First-principles data

formula	case	method	remark	result
rutile TiO2	F_O defect, charge 0, spin 1/2, about Cs symmetry, nucleus: Ti with 6 O at 1.92 to 2.00 Å, 3.5 Å from the atom with the most spin	DD-PBE0 on HSE06 geometries	hardly checked against measurements for such a metal; the orbital term is left out, and may be large	titanium-47 axial hyperfine parameter b, defined by A∥ = a + 2b -0.60 MHz
hydrogen interstitial defect in a-In-Zn-O, In/Zn = 1/2	S5 (156-atom structural model)	r²SCAN + transition-state theory	a learned potential made the glass; the activation energy is too high, to judge by measurements	activation energy for defect diffusion (charge +1, 100–400 °C) 1.32 eV; base-10 logarithm of the diffusivity prefactor D0 in cm²/s in the +1 charge state, 100–400 °C -0.4